Sr4P2O (I4/mmm, tetragonal), constrained to the Sr4As2O lattice
functional: PBE
mean NN distance: 2.762 Å
P-site bond length averaged over the 9 nearest neighbours: 3.377 Å

Co6PdNi (Pm), -4.5% biaxial strain in the (001) plane, other dimensions held
functional: PBEsol
mean NN distance: 2.372 Å
minimum first-shell distance around Co: 2.360 Å
d_max from Co to its first coordination shell: 2.540 Å

MoCoZn2 (P4/mmm, tetragonal), +6.75% [001]/[110] shear strain
functional: PBE
mean NN distance: 2.541 Å
minimum first-shell distance around Mo: 2.616 Å
d_max from Mo to its first coordination shell: 2.922 Å

CuOsCa2O6 (Fm-3m, cubic), constrained to the LiOsCa2O6 lattice
functional: PBE
mean NN distance: 2.076 Å
Cu-site bond length averaged over the 6 nearest neighbours: 1.961 Å

TbYNi4 (F-43m, cubic), under biaxial strain of +2% in the (001) plane, other dimensions fixed
functional: PBEsol
mean NN distance: 2.653 Å
minimum first-shell distance around Tb: 2.932 Å
d_max from Tb to its first coordination shell: 3.094 Å

CrTe2, sheet, +1.6% uniaxial strain along a shortest lattice vector, other dimensions held
functional: PBEsol
mean NN distance: 2.657 Å
thickness t measured between outermost atomic centres: 3.267 Å
minimum first-shell distance around Te: 2.657 Å
d_max from Te to its first coordination shell: 2.666 Å

SnSSe, two-dimensional (2D) nanosheet, constrained to the WSSe lattice
functional: PBEsol
mean NN distance: 2.640 Å
thickness t measured between outermost atomic centres: 4.098 Å
Sn-site bond length averaged over the 6 nearest neighbours: 2.670 Å

Ga5SbAs6 (Pmm2, orthorhombic), constrained to the Ga5AlAs6 lattice
functional: PBEsol
mean NN distance: 2.425 Å
Sb-site bond length averaged over the 4 nearest neighbours: 2.726 Å